DFT results

1. T-phase (P42/nmc) HfO2 (100) film with 16 layers of metal ions and vacuum on both sides, orientation given in the axes of a 3.6 × 3.6 × 5.2 Å cell, both faces clean: r2SCAN+rVV10 (remark: not checked against measurements) ECoN in cation layer 7 from the surface (mean of both sides) 6.7, ECoN in cation layer 8 from the surface (mean of both sides) 6.75
2. clean W(110), reaction C6H13S* + H2O → HexSH + OH* at a full inhibitor layer of hexanethiol (bound by HexSH → C6H13S* + ½ H2; 6.1 per nm²), 1.48 nm² supercell: optB88-vdW//r2SCAN+rVV10 (remark: r2SCAN+rVV10 missed its lab check on layers' densities and losses; a higher saddle may lie on the way; an unconfirmed saddle; includes a rearrangement of the surface; the reference surface relaxed to a lower form; the saddle may be that of another motion) activation energy from the adsorbed state 0.82 eV
3. gaseous YH(NHMe)2, name: hydridobis(methylamido)yttrium: r2SCAN-D4//ωB97X-D3(BJ) (remark: not checked against measurements) IP_vert 7.59 eV, adiabatic ionization potential 7.32 eV, adiabatic electron affinity 0.48 eV, first VDE of the corresponding monoanion 0.73 eV
4. a-Al2O3 with a surface OH coverage of 7.2 per nm², methanesulfonic acid adsorbed, 1.11 nm² supercell: r2SCAN+rVV10 (remark: one patch of a glass that a learned potential made; the slab has a lower form) closest approach of the molecule's O to any surface Al atom 1.93 Å, closest approach of the molecule's H to any surface O atom 1.39 Å, largest O-H bond stretch on adsorption 11 %, Bader charge of the adsorbate -0.10 e
5. gas-phase abstraction Ru(C2H5)Cp(CO)2 + H → Ru(CH3CH)Cp(CO)2 + H2: r2SCAN-D4//ωB97X-D3(BJ) (remark: the same calculation in ωB97M-V missed its lab check on transition metals' reaction enthalpies) Δ_rH(298 K) -46.4 kJ/mol
6. amorphous indium gallium zinc oxide with an atomic ratio of In:Ga:Zn = 2:1:2, nearest metal to an H on metal at an O vacancy holding one H (charge -1; with two electrons trapped on metals): r2SCAN ΔSCF (remark: not checked against measurements; a learned potential made the glass; most sites may ionize in a larger cell; some sites aren't minima in HSE06; some sites include a lasting rearrangement of the glass; most sites are probably less stable than at charge +1) intersite spread in the chemical shift of the In 3d photoelectron binding energy (1σ, restricted to the 5 sites where that atom is In) 0.17 eV
7. amorphous indium gallium zinc oxide with an atomic ratio of In:Ga:Zn = 5:1:3, Ga atom (bonded to 4 O; 3.72 Å from the defect) at an O vacancy (charge 0; the missing O was bonded to 2 In, 1 Ga and 1 Zn; nearest metals Ga at 1.7 Å, Zn at 1.7 Å, In at 2.5 Å, In at 3.0 Å and Ga at 3.5 Å): HSE06 on r2SCAN geometries (remark: such values missed their lab check; a learned potential made the glass) ⁷¹Ga quadrupole coupling constant (C_Q) 10.8 MHz
8. aqueous complexation reaction [In(H2O)6]³⁺ + C2H3O3⁻ = [In(C2H3O3)(H2O)4]²⁺ + 2 H2O, ligand, in any protonation state: glycolate: ωB97M-V/C-PCM//B3LYP-D4 with no outer waters (remark: the same calculation in ωB97M-V/SMD missed its lab check) log10 of the stability constant at 25 °C 15.9